Calculated properties

tetragonal AlPdNbTi (space group P4mm, no. 99) | DFT (r2SCAN) | density of states at the Fermi level 0.40 per eV per atom
triclinic C₉H₈F₇NSi (space group P-1, no. 2) | r²SCAN+rVV10 | splitting of the top two valence bands 0.15 eV
monoclinic Pd₈Ge₂Bi (space group C2/m, no. 12) | DFT (r2SCAN) | elastic constant C11 148 GPa | elastic constant C12 122 GPa | elastic constant C13 110 GPa | elastic constant C22 189 GPa | elastic constant C23 138 GPa | elastic constant C33 188 GPa
rhombohedral Pb₂AgNaBr₆ (space group R3, no. 146) | r²SCAN+rVV10 shifted to the HSE06 gap | ordinary refractive index at 589 nm 2.19 | refractive index along the c axis at 589 nm 2.16